{"formula": "rhombohedral W₄C₃(112̄0)", "sg": "#166", "case": "6.0 Å thick film", "xc": "HSE06 hybrid DFT", "density of states within about 0.2 eV of the Fermi level [states/eV per atom]": 0.347}
{"formula": "monoclinic Ga₅Al₂N₅AsP", "sg": "#8", "xc": "r2SCAN meta-GGA", "energy of formation [eV/atom]": -0.60}